{"formula": "wurtzite AlN with 12.5% Mg and 12.5% Si on the cation sublattice", "case": "stress-free, Al₃₆Mg₆Si₆N₄₈ SQS supercell, one configuration, monodomain", "xc": "LDA", "remark": "not checked against measurements", "piezoelectric tensor component e33 [C m⁻²]": 1.62, "piezoelectric tensor component e31 [C m⁻²]": -0.65, "piezoelectric tensor component e15 [C m⁻²]": -0.37, "clamped-film piezoelectric coefficient e31,f [C m⁻²]": -1.18}